{"compound": "nitrogen on the oxygen site near the interface of SiO2 on polar-face GaN", "system": "amorphous SiO2 on GaN(0001) (Ga face), interface no. 1, 5.8 Å from the interface into the SiO2, site with 2 Si nearest neighbours", "method": "TASK", "remark": "one site in one model; the same calculation in HSE06 missed its lab check", "Et − Ev (+1/0), GaN [eV]": 0.08, "Et − Ev (0/-1), GaN [eV]": 2.15}
{"compound": "V_GaH_2 complex near the Al2O3/GaN(0001) interface", "system": "0.8 Å into the GaN from its (0001) gallium-face interface with Al2O3 (interface 1)", "method": "DFT (r2SCAN)", "remark": "one site in one model; a metastable level in HSE06; includes a wider rearrangement of the stack; a broken-symmetry spin state; the same calculation in HSE06 missed its lab check", "Et − Ev (+2/+1), GaN [eV]": 0.72}
{"compound": "Si on Ga's site near the interface of Si3N4 on the polar faces of GaN", "system": "1.5 Å into the GaN from interface 2, the N face, (000-1), of GaN against Si3N4, at a site bonded to 4 N", "method": "TASK", "remark": "one site in one model; one charge is only metastable; the same calculation in HSE06 missed its lab check", "Et − Ev (+1/-1), GaN [eV]": 4.32}
{"compound": "H interstitial defect near the Al2SiO5–GaN(0001) interface", "system": "2.4 Å into the GaN from interface 2, the N face, (000-1), of GaN against Al2SiO5, bonded to 1 Ga + 1 N at charge +1, bonded to 2 Ga at charge -1", "method": "hybrid DFT (HSE06)", "remark": "one site in one model; one charge is only metastable; this method missed its lab check", "Et − Ev (+1/0), GaN [eV]": 4.62, "Ec − E(+1/0), GaN [eV]": -1.41, "(+1/0) charge transition level above the VBM of amorphous Al2SiO5 [eV]": 5.57, "separation between the amorphous Al2SiO5 conduction-band edge and the +1/0 trap level, EC − Et [eV]": 0.15, "Et − Ev (+1/-1), GaN [eV]": 3.25, "Ec − E(+1/-1), GaN [eV]": -0.04}